LaPd5Si2 (space group Immm, No. 71); r²SCAN; 3p orbital population per Si atom (occupied states): 2.7; normalized first moment of the occupied Si 3p projected density of states about EF: -4.08 eV
K3Fe2Se4 (space group Pnma); r²SCAN+rVV10 shifted to the HSE06 gap; refractive index at 589 nm for light polarized along a: 2.28; refractive index along the b axis at 589 nm: 2.68; refractive index nc at 589 nm: 2.28
RhIr2Te6 (space group C2/m, No. 12); r²SCAN; 11 component of the elastic stiffness tensor in Voigt notation: 204 GPa; 12 component of the elastic stiffness tensor in Voigt notation: 64.1 GPa; 13 component of the elastic stiffness tensor in Voigt notation: 66.6 GPa; 22 component of the elastic stiffness tensor in Voigt notation: 182 GPa; 23 component of the elastic stiffness tensor in Voigt notation: 53.5 GPa; 33 component of the elastic stiffness tensor in Voigt notation: 106 GPa
TlAg3TiSe4 (space group P-43m, No. 215); HSE06; calculated min. direct gap: 2.69 eV; calculated SOC-corrected band gap: 2.06 eV; calculated direct gap Eg,dir with spin-orbit coupling included: 2.48 eV
ScInS3 (space group P2_1/m, No. 11); r²SCAN + SOC; SOC-induced valence-band spin splitting: 0.00 meV; α (VB spin splitting): 0.00 eV Å; spin-orbit-induced spin splitting in the conduction band: 0.00 meV; linear spin-splitting coefficient of the conduction band: 0.00 eV Å
LiSr4B3N6 (space group Im-3m, No. 229); r²SCAN + SOC; SO split-off energy: 0.030 eV; SOC-induced valence-band spin splitting: 0.00 meV; α (VB spin splitting): 0.00 eV Å; spin-orbit-induced spin splitting in the conduction band: 0.00 meV; linear spin-splitting coefficient of the conduction band: 0.00 eV Å
MgCuAs (space group P4/nmm, No. 129); HSE06; calculated min. direct gap: 0.41 eV; calculated SOC-corrected band gap: 0.15 eV; calculated direct gap Eg,dir with spin-orbit coupling included: 0.33 eV
C18H26F12HgN2P2S2 (space group P-1); r²SCAN+rVV10; electron effective mass m*: 1.80 m_0
LaPd4In2Ga (space group R-3m, No. 166); r²SCAN; lightness (L*): 76; redness (a*): 10; yellowness (b*): 9; C*ab: 14
Rb2USi4O12 (space group P-1, No. 2); r²SCAN; shear modulus: 21.8 GPa; E: 54.0 GPa; Poisson's ratio σ: 0.24; ρ: 3.97 g/cc; hydrostatic bulk modulus: 28.3 GPa; universal anisotropic index: 2.5
Sc3Ir2In3 (space group P-62m); r²SCAN; N(EF) including spin-orbit coupling: 0.59 per eV per atom
C5H5AgO4 (space group P2_1, No. 4); r²SCAN+rVV10; shortest H–C bond length: 1.09 Å; shortest C–O bond length: 1.21 Å; shortest Ag–O bond length: 2.19 Å